Simulation summary

crystal; symmetry; functional; E_form [eV atom⁻¹]
Cu5Zn2Al2; C2/m; r2SCAN; -0.2
triclinic CuAsBrCl6; P1; r2SCAN+rVV10; -0.6
tetragonal La2Pd3CuAl4; P-4m2; r2SCAN; -0.8
W2SiP; P4mm; r2SCAN; -0.2
tetragonal Ba2MnPt4Sb3; P-4m2; r2SCAN; -0.9
rhombohedral Na2TlAlF6; R3; r2SCAN; -3.1
hexagonal Th6CoTl2; P-62m; r2SCAN; -0.2
orthorhombic ScTa2Ru5B2; Cmmm; r2SCAN; -0.6
monoclinic Na2Pb3Te4; C2/m; r2SCAN+rVV10; -0.6
tetragonal Ca6N2Te3; I4/mmm; r2SCAN+rVV10; -1.5
rhombohedral Ti2Cr3Fe; R-3m; r2SCAN; 0.1
NbSe2; P-6m2; r2SCAN+rVV10; -1.0
orthorhombic InSn2S3; Immm; r2SCAN; -0.4
cubic NiCo2Te4; Fd-3m; r2SCAN; -0.2
tetragonal Mn7AuN2; P4/mmm; r2SCAN; -0.4
Sr8Si11; Imm2; r2SCAN; -0.5
La2Pd9Ag; P4/mmm; r2SCAN; -0.5
trigonal LiPbMnCl6; P-31c; r2SCAN+U; -1.4
LaBiCu2O2Se2; P4mm; r2SCAN; -1.5
rhombohedral Zr2Fe3Ir; R-3m; r2SCAN; -0.4
monoclinic C15H14N4O; P2_1; r2SCAN+rVV10; 0.0
trigonal Cs3TlCu2Br8; P-3m1; r2SCAN+rVV10; -1.2
tetragonal Y2MgPd3Ge4; P-4m2; r2SCAN; -0.8
monoclinic CsBr2Cl6; C2/c; r2SCAN+rVV10; -0.6